Calculated properties

Q: What does rev-vdW-DF2 give for the Ir(111)-mediated conversion of Ir(acac)(CO)₂* to Ir(CO)₂* and acac* (acac: acetylacetonate) (remark: this method puts whole depositions too far uphill)?
A: The surface reaction energy ΔE, each adsorbate in its own cell is 0.35 eV.

Task: estimate the r²SCAN with HSE06 band edges result for a Ta-on-Nb substitution in rhombohedral LiNbO₃ [R3c, No. 161] (remark: the carriers may be the host's own; a charge may not be stable).
Answer: zero-phonon line (ZPL) for electron capture at q = +4 3.79 eV and d_FC (electron capture, initial charge state +4) 3.11 eV

Task: estimate the DFT-r2SCAN result for an O atom (bonded to 4 In at 2.15 to 2.34 Å) in amorphous In-Ga-Zn oxide (In:Ga:Zn = 3:1:2) (defect-free, quenched sample 7) (remark: such values missed their lab check; a learned potential made the glass).
Answer: ¹⁷O QCC (C_Q) -1.62 MHz and EFG asymmetry parameter η 0.41

Q: What does r²SCAN-D4/SMD//B3LYP-D4 with no outer waters and a literature proton hydration energy give for the aqueous half-reaction [Ru(HO2)2(H2O)4]²⁺ + e⁻ ⇌ [Ru(HO2)2(H2O)4]⁺ (ligand, in any protonation state: peroxide) (remark: the same calculation in ωB97M-V/SMD missed its lab check; the method's mean absolute error on like measurements is 0.26 V)?
A: The E° vs SHE is 0.73 V.